DFT-r2SCAN predicts that BaCaSi4 (space group I-4m2) has a mass per unit volume of 3.47 g/cm³, a signed distance to the hull of all other phases (positive above) of 77 meV per atom, a crystal binding energy relative to isolated atoms of 4.17 eV/atom and a DOS at E_F of 0.29 per eV per atom.
r2SCAN+U predicts that MoNbO4 (space group P-421m) has a mass per unit volume of 5.83 g/cm³ and a signed distance to the hull of all other phases (positive above) of 17 meV per atom.
r2SCAN+rVV10 predicts that CuSe4Tl (space group Pna21) has a mass per unit volume of 6.36 g/cm³ and a crystal binding energy relative to isolated atoms of 3.05 eV/atom.
DFT-r2SCAN predicts that KS2Sn (space group R-3m) has a mass per unit volume of 3.61 g/cm³, a signed distance to the hull of all other phases (positive above) of 121 meV per atom, a crystal binding energy relative to isolated atoms of 3.33 eV/atom and a DOS at E_F of 0.88 per eV per atom.
r2SCAN+rVV10 gives Ag2Cu4Se7Ta2Te (space group Cm) a mass per unit volume of 6.38 g/cm³, a signed distance to the hull of all other phases (positive above) of 24 meV per atom and a crystal binding energy relative to isolated atoms of 4.31 eV/atom.
DFT-r2SCAN predicts that magnesium orthostannate (Mg2SnO4) (space group Pbam) has a mass per unit volume of 4.95 g/cm³, a signed distance to the hull of all other phases (positive above) of 43 meV per atom and a crystal binding energy relative to isolated atoms of 5.05 eV/atom. As measured, Mg2SnO4 (Fd-3m) has a density of 4.74 g/cm³.
r2SCAN+rVV10 gives BaCdGeS4 (space group Ama2) a mass per unit volume of 4.05 g/cm³, a signed distance to the hull of all other phases (positive above) of -16 meV per atom and a crystal binding energy relative to isolated atoms of 4.05 eV/atom. Measurements on BaCdGeS4 (orthorhombic, Fdd2) find a density of 4.056 g/cm³ (calculated from lattice parameters).
r2SCAN+rVV10 predicts that Sr4AlNbO8 (space group P21/c) has a mass per unit volume of 4.93 g/cm³, a signed distance to the hull of all other phases (positive above) of 18 meV per atom and a crystal binding energy relative to isolated atoms of 6.19 eV/atom.
DFT-r2SCAN gives Sc6Se8Y (space group Immm) a mass per unit volume of 4.97 g/cm³, a signed distance to the hull of all other phases (positive above) of 16 meV per atom, a crystal binding energy relative to isolated atoms of 5.16 eV/atom and a DOS at E_F of 0.48 per eV per atom.
r2SCAN+rVV10 predicts that K3VO4 (space group P213) has a mass per unit volume of 2.80 g/cm³, a signed distance to the hull of all other phases (positive above) of 13 meV per atom and a crystal binding energy relative to isolated atoms of 4.78 eV/atom.
DFT-r2SCAN predicts that baddeleyite-type titanium dioxide (space group P21/c) has a mass per unit volume of 4.58 g/cm³, a signed distance to the hull of all other phases (positive above) of 42 meV per atom and a crystal binding energy relative to isolated atoms of 6.73 eV/atom. When it is measured, the density is 4.72 g/cm³ (akaogiite). When TiO2 (phase not stated) is measured, the cohesive energy is 435 kcal/mol.
DFT-r2SCAN predicts that Ir6LiMn (space group Pmmm) has a mass per unit volume of 18.39 g/cm³, a signed distance to the hull of all other phases (positive above) of 107 meV per atom, a crystal binding energy relative to isolated atoms of 6.06 eV/atom and a DOS at E_F of 0.84 per eV per atom.
vdW-DF-cx gives GaKTe2 (space group C2/c) a mass per unit volume of 4.30 g/cm³ and a signed distance to the hull of all other phases (positive above) of 24 meV per atom.
DFT-r2SCAN gives Ti7MnFe16Si8 (space group I4mm) a mass per unit volume of 6.98 g/cm³, a signed distance to the hull of all other phases (positive above) of 70 meV per atom, a crystal binding energy relative to isolated atoms of 5.05 eV/atom and a DOS at E_F of 0.21 per eV per atom.
DFT-r2SCAN predicts that In5Lu5Se2Te8 (space group R-3m) has a mass per unit volume of 6.83 g/cm³ and a signed distance to the hull of all other phases (positive above) of 52 meV per atom.
r2SCAN+rVV10 gives C10H17 (space group P-1) a mass per unit volume of 1.13 g/cm³, a signed distance to the hull of all other phases (positive above) of 79 meV per atom and a crystal binding energy relative to isolated atoms of 4.45 eV/atom.
r2SCAN+rVV10 gives Cs2MgTe2 (space group Ibam) a mass per unit volume of 4.10 g/cm³, a signed distance to the hull of all other phases (positive above) of -32 meV per atom and a crystal binding energy relative to isolated atoms of 2.97 eV/atom.
DFT-r2SCAN predicts that Co3Cs2NbS4 (space group C222) has a mass per unit volume of 5.16 g/cm³, a signed distance to the hull of all other phases (positive above) of 174 meV per atom, a crystal binding energy relative to isolated atoms of 4.22 eV/atom and a DOS at E_F of 0.28 per eV per atom.
r2SCAN+U predicts that Rb3Cu5O4 (space group P21/c) has a mass per unit volume of 4.27 g/cm³.
r2SCAN+rVV10 predicts that CsGaSb4 (space group Pnma) has a mass per unit volume of 5.41 g/cm³, a signed distance to the hull of all other phases (positive above) of -44 meV per atom and a crystal binding energy relative to isolated atoms of 2.84 eV/atom.
DFT-r2SCAN predicts that KO9Sr2Ta3 (space group P4/mmm) has a mass per unit volume of 7.69 g/cm³, a signed distance to the hull of all other phases (positive above) of 21 meV per atom, a crystal binding energy relative to isolated atoms of 6.66 eV/atom and a DOS at E_F of 0.20 per eV per atom.
r2SCAN+rVV10 predicts that Tl4BaSe7 (space group P4212) has a mass per unit volume of 7.51 g/cm³, a signed distance to the hull of all other phases (positive above) of 47 meV per atom and a crystal binding energy relative to isolated atoms of 3.17 eV/atom.
DFT-r2SCAN gives CdGe3In6Mg2P12 (space group I-42m) a mass per unit volume of 4.16 g/cm³, a signed distance to the hull of all other phases (positive above) of 7 meV per atom and a crystal binding energy relative to isolated atoms of 3.31 eV/atom.
DFT-r2SCAN predicts that O3RaV (space group P63/mmc) has a mass per unit volume of 7.93 g/cm³, a signed distance to the hull of all other phases (positive above) of 91 meV per atom, a crystal binding energy relative to isolated atoms of 5.81 eV/atom and a DOS at E_F of 0.24 per eV per atom.